{"formula": "ordered Hf0.25Zr0.75Si0.75Ge0.25", "sg": "Pm", "xc": "DFT (PBE)", "calculated density [g/cc]": 7.060, "average nearest-neighbor distance [angstrom]": 2.627, "lattice constant a [angstrom]": 5.329, "unit-cell parameter b [angstrom]": 3.828, "unit cell dimension c [angstrom]": 7.023, "conventional unit cell angle β [°]": 90.02}